Calculated properties

Formula	Space group	Functional	Remark	Calculated smallest direct band-gap energy E_g,dir [eV]
Ca4GeN4	P-43n	HSE06	-	3.80
Cu₂Zn₄Si₂O₉	No. 36	HSE06	-	2.54
frohbergite (FeTe₂)	-	HSE06	-	1.45
CaGa₂O₄	No. 11	HSE06	-	5.23
DyThAsS₂	No. 62	HSE06	4f levels left out	0.29
αII-VO(PO₄)	-	HSE06	-	3.37
Ag₂ZnBr₄	No. 227	r2SCAN+rVV10	-	1.90
Au₂ScGaO₄	No. 10	HSE06	-	2.05